| formula | case | functional | remark | result |
|---|---|---|---|---|
| a-Ga-Zn-O (Ga:Zn = 5:1) containing an H_i defect | - | DFT-r2SCAN | a learned potential made the glass; probably too shallow; leaves out levels buried in the valence band | standard deviation over sites of the occupied Kohn-Sham level of H, charge -1 0.17 eV |
| N on O's site in amorphous In-Ga-Zn oxide (In:Ga:Zn = 5:1:6) | at an O site originally bonded to In at 1.99 Å, In at 2.19 Å, In at 2.20 Å, In at 2.24 Å | DFT-HSE06 | a learned potential made the glass; not checked against measurements, and a related check on crystals missed; a single hole may be bound too weakly; one site in one model | effective U of the defect -0.88 eV |
| (001)Si/SiO2 structure at 1.5% equibiaxial compressive strain | Si atom (bonded to 1 H at 1.46 Å, 1 O at 1.64 Å and 2 Si at 2.32 to 2.34 Å; 0.7 Å into the Si from the interface) in a stack | r2SCAN ΔSCF on HSE06 geometries | atoms' shifts narrowly missed their lab check; one small model of the interface; the frozen core made Si's shifts 12% too large in test molecules | Si 2p chemical shift from the average binding energy in the bulk-like region of the elemental Si 1.03 eV |
| otherwise H-passivated Si(001)-2×1 surface with non-rebonded SB steps | reaction SiH3Cl(g) → SiH3* + Cl* (dissociative adsorption) at two neighbouring atoms of a step's edge (bare Si and bare Si), 4.73 nm² simulation cell | transition-state theory on r2SCAN+rVV10 | this method missed its lab check on barriers; a spin crossing wasn't calculated | log10 of the gas-surface reaction rate in s⁻¹ per free site at a reactant gas pressure of 1 Torr and 400 °C 0.7; log10 of the gas-surface reaction rate in s⁻¹ per free site at a reactant gas pressure of 1 Torr and 600 °C 1.0; log10 of the gas-surface reaction rate in s⁻¹ per free site at a reactant gas pressure of 1 Torr and 800 °C 1.3; log10 of the gas-surface reaction rate in s⁻¹ per free site at a reactant gas pressure of 1 Torr and 1000 °C 1.4; log10 k_ads→TS (k in s⁻¹) at 400 °C 9.0; log10 k_ads→TS (k in s⁻¹) at 600 °C 9.6 |
| amorphous Ga2O3 | O atom (neighbours Ga at 1.87 Å (which has 4 O), Ga at 1.89 Å (5 O), Ga at 2.07 Å (6 O), Ga at 2.32 Å (5 O)), melt-quench model no. 4, without defects | LAK ΔSCF on r2SCAN geometries | not checked against measurements; a learned potential made the glass | ΔBE(O 1s) relative to the O mean in the defect-free film -0.02 eV |
| amorphous In-Ga-Zn oxide (In:Ga:Zn = 10:1:1) | O atom (neighbours In at 2.17 Å (which has 6 O), In at 2.23 Å (5 O), In at 2.23 Å (5 O), In at 2.27 Å (6 O)), defect-free, quenched sample 4 | r2SCAN ΔSCF | not checked against measurements; a learned potential made the glass | ΔBE(O 1s) relative to the O mean in the defect-free film -0.46 eV |
| D513 Ni2Al3(11-20) with a flat, clean surface | primitive in-plane cell | PBEsol + Boltzmann transport | the same calculation in r2SCAN missed its lab check on pure metals | diffuse scattering fraction 1 - p (0 for specular scattering) 0.107; (ρ_film − ρ0)·t/2 for a thick film with two identical surfaces, averaged over current directions 2.98 μΩ cm nm; resistivity size-effect coefficient per surface, Δρ × t, thick-film limit, transport along [0001] 3.27 μΩ cm nm; resistivity size-effect coefficient per surface, Δρ × t, thick-film limit, transport along [1-100] 2.69 μΩ cm nm; unrelaxed 1 − p, with p the Fuchs specularity parameter (0 for specular reflection) 0.119; Δρ·d per surface, thick-film limit, p = 0 27.80 μΩ cm nm |
| isolated neutral Mg–Mn diatomic system | most stable electronic state found, plus sign indicates excess positive charge on the Mn side | scalar-relativistic r2SCAN | - | μ at 0.15 Å separation 0.61 D; μ at 0.2 Å separation 1.57 D; μ at 0.25 Å separation 1.95 D; μ at 0.3 Å separation 3.27 D; μ at 0.35 Å separation 4.49 D; μ at 0.4 Å separation 4.06 D |